DFT results

Compound & Symmetry & Functional & Remark & Result \\
\hline
strontium ruthenium niobium oxide (Sr₂RuNbO₆) & P4/mmm & r2SCAN & - & saturation magnetisation μ_0M_s 0.11 T; spin polarization at the Fermi level -81 % \\
ScIr₂ intermetallic & P6₃/mmc & r2SCAN & - & Im ε_inter at ħω = 3 eV 18; Im ε_inter at ħω = 5 eV 9.0 \\
silver palladium indium fluoride (AgPdInF₆) & P4₂nm & r2SCAN & - & energy separation to the next valence band of the same spin 0.00 eV \\
titanium iron rhodium antimonide (Ti₂FeRhSb₂) & R3m & r2SCAN & metallic, and in good metals electrons carry most of the heat & B/G 2.02; speed of sound (longitudinal) 5.25 km s⁻¹; sound velocity vT (shear mode) 2.87 km s⁻¹; mean sound velocity vm 3.20 km s⁻¹; ΘD 361 K; amorphous limit of the lattice thermal conductivity 0.88 W/(m·K) \\
trirutile Fe₂LiF₆ & P4₂nm & r²SCAN+U & - & elastic constant C11 111 GPa; elastic constant C12 74.9 GPa; elastic constant C13 53.6 GPa; elastic constant C33 130 GPa; elastic constant C44 32.0 GPa; elastic constant C66 70.7 GPa \\
La₃Ag₃Ga intermetallic & C2/m & r2SCAN & - & nearest-neighbour bond length d(Ag–Ga) 2.64 Å; smallest silver–silver separation d_min 2.85 Å; nearest-neighbour bond length d(La–Ag) 3.17 Å \\
Y₃ZnAl₃Sn₂ intermetallic & P6̄2m & r2SCAN & - & nearest-neighbour bond length d(Zn–Al) 2.72 Å; nearest-neighbour bond length d(Y–Zn) 2.84 Å; nearest-neighbour bond length d(Al–Sn) 2.91 Å \\
RbAgCdSe2 & Cmme & r²SCAN+rVV10 & - & Vzz(Rb) 0.28 ×10²¹ V/m²; Rb-site field-gradient asymmetry parameter 0.81; Rb quadrupolar coupling magnitude 0.901 MHz; highest pure quadrupole resonance frequency of rubidium 0.497 MHz; Vzz(Ag) -21.0 ×10²¹ V/m²; Ag-site field-gradient asymmetry parameter 0.32 \\
BaSr3Sb3 & P213 & r²SCAN+rVV10 & - & calculated VBM–CBM gap 0.00 eV \\
Cs2LiBi & Cmcm & r²SCAN+rVV10 & - & electron mass parallel to the c-axis 0.19 m₀; effective electron mass in the a direction 0.19 m₀; electron mass parallel to the b-axis 0.20 m₀ \\
DyNiGe & Pnma & r2SCAN & - & Fermi-level density of states 0.55 per eV per atom \\
rubidium promethium dysprosium telluride (Rb₃Pm₂DyTe₆) & C2/m & r²SCAN+rVV10 & - & heat of formation -1.66 eV atom⁻¹ \\